rhombohedral KPrO2 (0001) covered by orthorhombic CaSO4 (100) was studied in r²SCAN+rVV10 with HSE06 band edges (remark: 4f levels left out), where its valence offset (film less substrate) equals -5.98 eV and its conduction offset (film less substrate) equals -2.78 eV.

Within r²SCAN+rVV10 with HSE06 band edges, cubic GeTe (100) covered by cubic Xe (100) is found to have a valence offset (film less substrate) of -3.83 eV and a conduction offset (film less substrate) of 2.86 eV.